Calculated properties

indium vacancy with 2 incorporated hydrogen atoms near the interface of amorphous Al2O3 on amorphous In3GaZn2O8, distance from interface 1 into the amorphous In3GaZn2O8: 2.3 Å / DFT (r2SCAN) (remark: one site in one model; one charge is only metastable; the glass itself may hold the carrier; the same calculation in HSE06 missed its lab check) / (+2/+1) charge transition level above the VBM of amorphous In3GaZn2O8 -0.07 eV
interstitial O atom in the vicinity of the a-HfO2/a-In3GaZn2O8 interface, 1.8 Å into the amorphous In3GaZn2O8 from interface 1, bonded to 1 Hf + 1 In + 1 O at charge +2, bonded to 2 Hf + 1 Zn at charge -2 / HISS (remark: one site in one model; its depth differs with its charge; the same calculation in HSE06 missed its lab check) / (0/-2) charge transition level above the VBM of amorphous In3GaZn2O8 2.16 eV